Simulation summary

methyl-functionalized amorphous SiO2 (model of SiOCH) with 2.8 Si-CH3/nm² and 1.4 OH/nm², reaction C-H* + RuO4 → C-(RuO4·H)* at a full inhibitor layer of butanoic acid (bound by nPrCOOH + OH* → C4H7O2* + H2O; 0.7 per nm²), 1.45 nm² slab cell, gas phase at 10 Pa | transition-state theory on optB88-vdW//r2SCAN+rVV10 (remark: not checked against measurements; one patch of a glass that a learned potential made; the slab may have a lower form; with estimated vibrations) | log10 k_fwd (k_fwd in s⁻¹, adsorbed reactant) at 250 °C 1.1
amorphous InGaZnO4 of low density (5.24 g/cm³), In atom (bonded to 5 O and 1 H; to 6 O without the defect; 2.19 Å from the defect) at an O vacancy holding one H (charge +1; as H on metal; the missing O was bonded to 2 In and 2 Zn; nearest metals In at 2.0 Å, Zn at 2.2 Å, In at 2.2 Å, Zn at 2.3 Å and Ga at 3.4 Å) | LAK on r2SCAN geometries (remark: such values missed their lab check, which had only other elements; a learned potential made the glass; the sign means little, as η is near 1) | nuclear quadrupole interaction constant C_Q(¹¹⁵In) 245 MHz
dication [MoF(H2O)5]²⁺ in water, oct., spin mult. 4 | ωB97M-V/SMD//B3LYP-D4 with no outer waters | E_HOMO -9.026 eV | LUMO level (possibly a diffuse orbital) 0.308 eV | solvation free energy (continuum model) -1011.8 kJ/mol | dipole moment relative to the centre of mass 13.15 D
diamond cubic Si, H interstitial paired with a Pt substitutional (H_i–Pt_Si), charge 0, spin 1/2, about Cs symmetry, nucleus: H with 1 Pt at 1.62 Å, part of the defect, 1.62 Å from the atom with the most spin | DFT-HSE06 | ¹H isotropic hyperfine coupling constant -11.3 MHz | ¹H anisotropic hyperfine constant b (A∥ = a + 2b) -2.00 MHz | site spin magnetisation (Voronoi-cell integration) 0.014 electrons | s-orbital spin population in the atom's PAW sphere -0.003 electrons